compound & space group & case & method & remark & result \\
\hline
MgPt4PdSb & P4/mmm & +1.5% biaxial strain in the (001) plane, other dimensions held & DFT-r2SCAN & - & ⟨d$_{NN}$⟩ 2.732 Å; minimum first-shell coordination distance d$_{min}$ of Sb 2.699 Å; longest Sb–neighbour distance in the first coordination sphere 2.699 Å \\
tetragonal silver copper chloride AgCu$_{2}$Cl$_{4}$ & P$\bar{4}$2m & P = 1 GPa & GFN1-xTB (tight binding) & doubtful: the average over energy may be far from the value at the Fermi level itself, and can even change the other way & density of states N(E) averaged over approximately E$_{F}$ ± 0.2 eV 2.381 states/eV per atom \\
Al3GeN & Pm-3m & at 12 GPa & MS-B86bl & - & mean atomic volume 12.8 A^3/atom \\
rhombohedral InGa$_{2}$B$_{2}$Bi$_{5}$ & R3m & - & MACE-MPA-0 (machine-learned potential) & - & isotropic shear modulus μ (Hill approximation) 13.68 GPa; Young's modulus E in the Hill approximation 37.10 GPa; single-crystal elastic constant C11 55.06 GPa; single-crystal elastic constant C12 25.77 GPa; single-crystal elastic constant C13 39.44 GPa; single-crystal elastic constant C33 91.80 GPa \\